Calculated properties

compound; space group; case; theory; volume [Å³/atom]
Bi2 F1 In1 O4; C2/m, no. 12; +0.8% biaxial strain in the (001) plane; DFT (PBEsol); 14.0
W2Mo; Cmcm; +2.4% biaxial strain in the (001) plane; DFT (PBEsol); 16.0
Co3 Fe1; P-6m2, no. 187; -; EAM (force field); 11.2
Ag5SbTe4; C2/m; -; PET-MAD-S 1.6 (machine-learned potential); 26.2